Simulation summary

W3MoO12 (Pmm2), at 4 GPa; DFT-PBEsol; calculated energy gap 0.33 eV
Nb-Rh compound Nb2Rh (Fmmm); PBEsol+DMFT; largest long-lived d-shell local moment in the paramagnetic state 0.088 μB; largest instantaneous d-shell moment m_inst 1.734 μB; effective mass enhancement 1.127
Ag-Ni-Bi compound Ag4Ni4Bi (I4/mmm); DFT-PBEsol; transverse sound velocity v_t of the polycrystalline aggregate 1.881 km s⁻¹; elastic Debye temperature θ_D 256.4 K
Mo-Nb compound Mo3Nb7 (C2/m); BEEF-vdW; density of electronic states g(E) within roughly 0.2 eV on either side of the Fermi level 0.941 states/eV per atom
LaMn2SiN (Cmcm), uniaxial strain ∥ [100]: +1.5%; PBEsol+U; maximum site-projected spin moment 4.002 μB
Se (C2/c), at 2 GPa; rev-vdW-DF2; CBM effective mass 0.17 m₀
SnSi5C6 (R3), -3% uniaxial strain along [0001], other dimensions held; DFT-r2SCAN (remark: doubtful); CBM effective mass 0.33 m₀
tungsten tin oxide WSnO4 (Pnna); DFT-PBEsol; E_f -1.93 eV per atom; vs observed: WSnO4 (phase not stated): formation enthalpy -1163 kJ/mol (298 K)
cadmium magnesium selenide CdMg5Se6 (P3m1); DFT-r2SCAN; volume per atom 26.6 Å³ per atom
Pt-Zn-In compound Pt2ZnIn2 (P-3m1), at 8 GPa; rVV10; density of electronic states g(E) within roughly 0.2 eV on either side of the Fermi level 0.295 states/eV per atom
Hf2Ni2GaBi (P-4m2); PET-OMat-S+D3(BJ) (machine-learned potential); wavenumber of the lowest-lying optical phonon at the Brillouin zone centre (negative if imaginary) 74.70 cm-1
lithium zinc oxide Li10Zn4O9 (P4_2/nmc), biaxially strained by +1% in the (001) plane; DFT-PBEsol; CBM effective mass 0.49 m₀